With r2SCAN+rVV10, we obtain for Re₂O₄Cl₅ (P1, no. 1) a m_e* (DOS) of 6.8 m0, an effective density of states at the conduction band edge at 300 K of 4.5e+20 cm^-3, an E(next same-spin CB) − E(lowest CB) of 0.56 eV, a separation between the spin-up and spin-down conduction band minima of 0.48 eV, a hole effective mass m_h* of 18 m0 and a hole density-of-states effective mass of 11 m0.